| crystal | symmetry | system | method | remark | result |
|---|---|---|---|---|---|
| Nb3CrAl2B2 | P3m1, #156 | - | DFT-PBEsol | - | elastic constant C33 254.8 GPa; elastic constant C44 139.2 GPa; Poisson's ratio (Hill average) 0.234; longitudinal speed of sound in a polycrystal 7.190 km/s; transverse speed of sound in a polycrystal 4.240 km/s; elastic Debye temperature 578.8 K |
| Ba6Sr5CaMg4 | C2/m, #12 | +1% equibiaxial strain in (010) | DFT (r2SCAN) | - | volume 50 Å³/atom |
| La4Ru4AlGa | C2, #5 | -1.2% equibiaxial strain in (100) | DFT-PBEsol | - | volume 21 Å³/atom |
| In4Al3P5As2 | R3m | +1% uniaxial strain along [11-20] | hybrid DFT (HSE06) | - | volume 24 Å³/atom |
| InAl2As3 | Cc, #9 | - | MACE-MPA-0+D3(BJ) (machine-learned potential) | - | volume 24 Å³/atom |
| V3CP | Cmcm, #63 | (001) biaxial strain, ε_∥ = +1%, ε_⊥ = 0 | EV93 | - | density of states within about 0.2 eV of the Fermi level 0.755 states/eV per atom |
| Rh2Cd3 | P-3m1, #164 | - | hybrid DFT (HSE06) | - | density of states within about 0.2 eV of the Fermi level 0.249 states/eV per atom |
| Ir8Ni3 | C2/m, #12 | pressurized to 7.5 GPa | SOGGA11 | - | volume 13 Å³/atom |
| Y6Te2S | C2/m | on the lattice of In6Te2S | DFT-PBEsol | - | density of states within about 0.2 eV of the Fermi level 0.937 states/eV per atom |
| Mo3SSe5 | Cm, #8 | -1.5% equibiaxial strain in (001) | rev-vdW-DF2 | doubtful | mean electron effective mass 0.58 m_e |
| HfTiAg | P4/nmm | - | MACE-MPA-0 (machine-learned potential) | - | formation energy 0.0 eV/atom |
| Hf3VNi4 | P4/mmm | - | DFT (LDA) | doubtful | volume 14 Å³/atom |